DFT results

PtAgAu (C2/m, #12) | r2SCAN | elastic constant C46: -12.4 GPa